Hf$_5$Sn$_2$ (space group P$\bar{3}$m1), (11$\bar{2}$0) surface plane | r2SCAN meta-GGA | surface energy σ: 1.47 J m-2
V$_2$Mo$_{13}$ (space group P$\bar{1}$), (001) surface plane | r2SCAN meta-GGA | surface energy σ: 3.19 J m-2